{"compound": "TaPt", "space_group": "No. 38", "method": "r²SCAN", "remark": "without LO-TO splitting", "highest zone-center phonon frequency [cm⁻¹]": 173}